Simulation summary

1. Pd4InGaAl4 in C2/m, monoclinic, at 3 GPa: MACE-MPA-0 (machine-learned potential) frequency of the lowest Γ-point optical mode (negative values denote imaginary frequencies) 46.54 cm⁻¹